DFT results

1. α-cristobalite SiO2(101) surface with 4.9 single silanol groups per nm², surface O atom (bonded to Si, and to Hf of the adsorbate; 0.3 Å below the adsorbate-free surface's top heavy atom) beside the adsorbed product of the step O-H* + HfCl4 → O-HfCl3* + HCl, coverage 0.61 per nm²: HSE06 ΔSCF on r²SCAN+rVV10 geometries (remark: its lab check passed, but had no case like this; the product may have lower forms) E_B(O 1s) (adsorbate-free surface E_vac = 0, calibrated to one experimental line) 537.28 eV, XPS chemical shift of O 1s from the substrate component -0.67 eV